DFT results

According to the Bethe-Salpeter equation (on r2SCAN's bands), NaIn2AlF6 in Fm-3m has a BSE binding energy of the lowest singlet exciton of 0.512 eV, a first bright exciton energy above S_1 of 84 meV, an energy difference ΔE between the first non-dark singlet state and the lowest singlet state of 84 meV, a total oscillator strength of the lowest bright exciton of 9.88 per nm³ and an oscillator strength of the first bright exciton along its strongest polarization direction of 9.9 per nm³.
According to the Bethe-Salpeter equation (on r2SCAN's bands), β-hafnium nitride chloride has a BSE binding energy of the lowest singlet exciton of 0.515 eV and an E(S_1) − E(T_1) of 43.8 meV.
According to the Bethe-Salpeter equation (on r2SCAN's bands), monoclinic Sr2CdWO6 (gap: G0W0) has a BSE binding energy of the lowest singlet exciton of 1.166 eV, a first bright exciton energy above S_1 of 401 meV, an energy difference ΔE between the first non-dark singlet state and the lowest singlet state of 286 meV, a total oscillator strength of the lowest bright exciton of 0.47 per nm³, an oscillator strength of the first bright exciton along its strongest polarization direction of 1.4 per nm³ and an E(S_1) − E(T_1) of 362.3 meV.
At the the Bethe-Salpeter equation (on r2SCAN's bands) level, Si4B2As4O17 in Cm (gap: G0W0) shows a BSE binding energy of the lowest singlet exciton of 1.683 eV, a first bright exciton energy above S_1 of 143 meV, an energy difference ΔE between the first non-dark singlet state and the lowest singlet state of 0.000 meV, a total oscillator strength of the lowest bright exciton of 0.26 per nm³, an oscillator strength of the first bright exciton along its strongest polarization direction of 0.8 per nm³ and an E(S_1) − E(T_1) of 484.0 meV.
At the the Bethe-Salpeter equation (on r2SCAN's bands) level, rubidium peroxide in P-62m shows a BSE binding energy of the lowest singlet exciton of 1.864 eV, an energy difference ΔE between the first non-dark singlet state and the lowest singlet state of 0.000 meV and an E(S_1) − E(T_1) of 934.1 meV.
According to the Bethe-Salpeter equation (on r2SCAN's bands), GaTaF6 in Fm-3m has a BSE binding energy of the lowest singlet exciton of 1.729 eV, a first bright exciton energy above S_1 of 0.000 meV, a total oscillator strength of the lowest bright exciton of 0.19 per nm³, an oscillator strength of the first bright exciton along its strongest polarization direction of 0.2 per nm³ and an E(S_1) − E(T_1) of 1260.9 meV.
At the the Bethe-Salpeter equation (on r2SCAN's bands) level, vacancy-ordered double perovskite cesium zirconium chloride shows a BSE binding energy of the lowest singlet exciton of 1.914 eV, an energy difference ΔE between the lowest bright exciton and the lowest singlet state of 356 meV, a total oscillator strength of the lowest bright exciton of 1.18 per nm³, an oscillator strength of the first bright exciton along its strongest polarization direction of 1.2 per nm³ and an E(S_1) − E(T_1) of 216.1 meV.
At the the Bethe-Salpeter equation (on r2SCAN's bands) level, In(NO3)2F in P-1 shows a BSE binding energy of the lowest singlet exciton of 3.620 eV, an energy difference ΔE between the lowest bright exciton and the lowest singlet state of 2108 meV, a total oscillator strength of the lowest bright exciton of 0.14 per nm³, an oscillator strength of the first bright exciton along its strongest polarization direction of 0.4 per nm³ and an E(S_1) − E(T_1) of 524.3 meV.
According to the Bethe-Salpeter equation (on r2SCAN's bands), KP2N3F2 in Pmn21 (gap: G0W0) has a BSE binding energy of the lowest singlet exciton of 1.332 eV, a first bright exciton energy above S_1 of 166 meV, an energy difference ΔE between the first non-dark singlet state and the lowest singlet state of 160 meV, a total oscillator strength of the lowest bright exciton of 0.19 per nm³, an oscillator strength of the first bright exciton along its strongest polarization direction of 0.6 per nm³ and an E(S_1) − E(T_1) of 249.4 meV.
At the the Bethe-Salpeter equation (on r2SCAN's bands) level, gallium arsenate in C222_1 (gap: G0W0) shows a BSE binding energy of the lowest singlet exciton of 1.092 eV, a first bright exciton energy above S_1 of 737 meV, an energy difference ΔE between the first non-dark singlet state and the lowest singlet state of 441 meV, a total oscillator strength of the lowest bright exciton of 2.18 per nm³, an oscillator strength of the first bright exciton along its strongest polarization direction of 6.5 per nm³ and an E(S_1) − E(T_1) of 372.1 meV.
At the the Bethe-Salpeter equation (on r2SCAN's bands) level, Cs3AgP4O12 in P1 (gap: G0W0) shows a BSE binding energy of the lowest singlet exciton of 2.291 eV, an energy difference ΔE between the first non-dark singlet state and the lowest singlet state of 0.000 meV and an E(S_1) − E(T_1) of 651.3 meV.
At the the Bethe-Salpeter equation (on r2SCAN's bands) level, Rb2InBrCl2 in P4/nmm shows a BSE binding energy of the lowest singlet exciton of 0.445 eV and an energy difference ΔE between the first non-dark singlet state and the lowest singlet state of 0.000 meV.
According to the Bethe-Salpeter equation (on r2SCAN's bands), GaNbOCl5 in P-1 has a BSE binding energy of the lowest singlet exciton of 2.022 eV and an E(S_1) − E(T_1) of 515.2 meV.
At the the Bethe-Salpeter equation (on r2SCAN's bands) level, Bi2TaNbO8 in C2 shows a BSE binding energy of the lowest singlet exciton of 0.331 eV, a first bright exciton energy above S_1 of 0.000 meV, a total oscillator strength of the lowest bright exciton of 2.14 per nm³ and an oscillator strength of the first bright exciton along its strongest polarization direction of 6.4 per nm³.
At the the Bethe-Salpeter equation (on r2SCAN's bands) level, Cs2B4O7 in Fdd2 (gap: G0W0) shows a BSE binding energy of the lowest singlet exciton of 0.991 eV, a first bright exciton energy above S_1 of 0.000 meV, an energy difference ΔE between the first non-dark singlet state and the lowest singlet state of 0.000 meV, a total oscillator strength of the lowest bright exciton of 0.18 per nm³, an oscillator strength of the first bright exciton along its strongest polarization direction of 0.6 per nm³ and an E(S_1) − E(T_1) of 64.9 meV.
According to the Bethe-Salpeter equation (on r2SCAN's bands), gamma-lithium metaborate (gap: G0W0) has a BSE binding energy of the lowest singlet exciton of 0.669 eV, a first bright exciton energy above S_1 of 568 meV and an E(S_1) − E(T_1) of 73.1 meV.
According to the Bethe-Salpeter equation (on r2SCAN's bands), K4H3(OH) in Cm has a BSE binding energy of the lowest singlet exciton of 1.326 eV, a first bright exciton energy above S_1 of 0.000 meV, a total oscillator strength of the lowest bright exciton of 3.22 per nm³, an oscillator strength of the first bright exciton along its strongest polarization direction of 9.7 per nm³ and an E(S_1) − E(T_1) of 469.3 meV.
According to the Bethe-Salpeter equation (on r2SCAN's bands), TlSnClF2 in Amm2 has a BSE binding energy of the lowest singlet exciton of 0.370 eV, a first bright exciton energy above S_1 of 0.000 meV and an E(S_1) − E(T_1) of 373.4 meV.
At the the Bethe-Salpeter equation (on r2SCAN's bands) level, antimony oxychloride in C2/m shows a BSE binding energy of the lowest singlet exciton of 0.337 eV, a first bright exciton energy above S_1 of 0.000 meV and an energy difference ΔE between the first non-dark singlet state and the lowest singlet state of 0.000 meV.
According to the Bethe-Salpeter equation (on r2SCAN's bands), calcium metavanadate in C2/m (gap: G0W0) has a BSE binding energy of the lowest singlet exciton of 1.794 eV, a first bright exciton energy above S_1 of 0.000 meV, an energy difference ΔE between the first non-dark singlet state and the lowest singlet state of 0.000 meV, a total oscillator strength of the lowest bright exciton of 0.16 per nm³, an oscillator strength of the first bright exciton along its strongest polarization direction of 0.5 per nm³ and an E(S_1) − E(T_1) of 159.9 meV.
At the the Bethe-Salpeter equation (on r2SCAN's bands) level, K2ZnO2 in Ibam shows a BSE binding energy of the lowest singlet exciton of 0.568 eV, a first bright exciton energy above S_1 of 0.000 meV, an energy difference ΔE between the first non-dark singlet state and the lowest singlet state of 0.000 meV, a total oscillator strength of the lowest bright exciton of 0.50 per nm³, an oscillator strength of the first bright exciton along its strongest polarization direction of 1.5 per nm³ and an E(S_1) − E(T_1) of 184.3 meV.
At the the Bethe-Salpeter equation (on r2SCAN's bands) level, Sr2(O2)(OH)2 in C2/m shows a BSE binding energy of the lowest singlet exciton of 2.324 eV, a first bright exciton energy above S_1 of 1728 meV, a total oscillator strength of the lowest bright exciton of 0.22 per nm³, an oscillator strength of the first bright exciton along its strongest polarization direction of 0.7 per nm³ and an E(S_1) − E(T_1) of 1096.6 meV.
According to the Bethe-Salpeter equation (on r2SCAN's bands), Na2CN2 in C2/m has a BSE binding energy of the lowest singlet exciton of 1.295 eV, an energy difference ΔE between the lowest bright exciton and the lowest singlet state of 976 meV and an E(S_1) − E(T_1) of 680.1 meV.
At the the Bethe-Salpeter equation (on r2SCAN's bands) level, NiAs-type barium oxide (gap: G0W0) shows a BSE binding energy of the lowest singlet exciton of 0.371 eV, a first bright exciton energy above S_1 of 25 meV, an energy difference ΔE between the first non-dark singlet state and the lowest singlet state of 25 meV, a total oscillator strength of the lowest bright exciton of 0.67 per nm³, an oscillator strength of the first bright exciton along its strongest polarization direction of 2.0 per nm³ and an E(S_1) − E(T_1) of 17.5 meV. Experiment gives BaO (Fm-3m) an exciton binding energy of 56 meV.